Crystal	Space group	Case	experiment	Method	Remark	Electron work function [eV]
AuCu5Sn6(11-20) surface	P-31m, #162	10.8 Å film	-	BLYP	-	3.85
La6Ru2Zn	C2/m	(010) surface, 5.2 Å film	-	PBEsol	-	2.70
Ni5Ga2Sb	I4/mmm	(100) surface, 7.5 Å film	-	LDA	-	4.76
SrAu2ZnSn	I-4m2	(100) surface, 4.4 Å film	-	HISS	-	3.68
HfPd2Cu(1 0 0) surface	Pmmn, #59	9.1 Å film	-	OFR2	-	4.43
YScZnIn(1 1 0) surface	F-43m, #216	10.0 Å film	-	HSE12s	-	3.87
Sc2CuS	-	slab model of the (110) surface, about 10 Å thick (on the ordered crystal's own axes), with Lu for the outermost Sc	-	BEEF-vdW	-	3.20
La3Ni4Ga2(0 1 0) surface	C2/m, #12	6.3 Å film	-	PBEsol	-	3.22
Sc2Au2Zn3	C2/m	(100) surface, 8.8 Å film	-	r²SCAN+rVV10	-	3.80
Ti2W3	-	slab model of the (0001) surface, about 9 Å thick ({111} on the underlying cubic axes), with Al for the outermost Ti	-	LDA	-	4.70
GeTe	R-3m, #166	two-dimensional structure, 4 layers	GeTe (R3m): work function = 4.8 eV (2e+20 carriers per cm³, p-type, from Al-Al2O3-GeTe junction, tunnelling)	LDA	doubtful	4.38
Mn2ZnC	P63/mmc	(10-10) surface, 9.7 Å film	-	r2SCAN	-	3.83
CaRh2Ge2(1 0 0) surface	P4/nmm, #129	6.3 Å film	-	LDA	-	4.20
MgYPdAu	-	slab model of the (110) surface, about 12 Å thick, with Cu for the outermost Au	-	vdW-DF3-opt2	-	3.52
beta-Cr2N(10-10) surface	P-31m, #162	12.3 Å film	Cr2N (P-31m): work function = 3.45 eV (film, ion-plasma coating, glow-discharge cleaned, contact potential difference)	HSE12s	-	4.49
PtNi3(1 0 0) surface	I4/mmm, #139	9.0 Å film	-	HSE06	doubtful: the cells may be in different spin or electronic states, so their differences needn't come from the stated change	4.47